DFT results

Crystal, Symmetry, Theory, Result
BaIn2BiSb, No. 166, r2SCAN with spin-orbit coupling, "E_inv (r2SCAN, negative for inverted bands) -0.82 eV"
KNaMoO4 (2 1 0) surface, No. 62, r2SCAN meta-GGA, surface energy per unit area 0.34 J/m2
ScSn2Bi3, No. 8, r2SCAN+rVV10, volume 30.2 Å³ per atom
Sn2BiF, P21/m, r2SCAN+rVV10, volume 27.1 Å³ per atom